Computed values

Calculations on Sc2ZnCdSn2 in Amm2, No. 38 with HSE06 yield a mean density of states in a window of roughly ±0.4 eV centred on EF of 0.348 states/eV per atom and a max. Γ phonon freq. (computed cell) of 219.3 cm-1. Calculations on ScHfRuNi in F-43m, No. 216 with r²SCAN yield a calculated E_gap of 0.00 eV. In the lab, KGaSnS4 (cubic, Pa-3) shows a band gap of 2.1 eV. With r²SCAN, we obtain for KGaSnS4 in I-4, No. 82 a calculated Eg^dir of 2.934 eV. Calculations on Ca6Se3S2 in C2/m, No. 12 with mTASK (remark: doubtful) yield a conduction-band effective mass of 0.63 m_e.